DFT results

## Al2GaP3 (No. 156), in the GaAl2As3 lattice
GW (G₀W₀@PBE) results
calculated VBM–CBM gap: 1.90 eV

## ordered W0.5Mo0.5SSe, isolated sheet, strained +1.6% along both in-plane axes
HSE06 hybrid DFT results
calculated VBM–CBM gap: 1.89 eV

## PtPdSe4O10 (No. 2)
vdW-DF-cx results
calculated VBM–CBM gap: 0.59 eV

## ordered Ge0.5Si0.5O2 (No. 164), at a pressure of 2 GPa
DFT (PBE) results
remark: doubtful
calculated VBM–CBM gap: 3.46 eV

## Cd3ZnTe2Se2 (Pm), -2.25% biaxial strain in the (001) plane, other dimensions held
HSE06 hybrid DFT results
calculated VBM–CBM gap: 1.45 eV

## Co7Zr4Ge6 (No. 229), [110] axis strained uniaxially by +0.5%
DFT (PBE) results
calculated VBM–CBM gap: 0.00 eV

## MgCl2, isolated sheet
WC results
calculated VBM–CBM gap: 6.34 eV

## ordered In0.75Ga0.25N (No. 156), in the In3ScN4 lattice
HSE06 hybrid DFT results
calculated VBM–CBM gap: 0.67 eV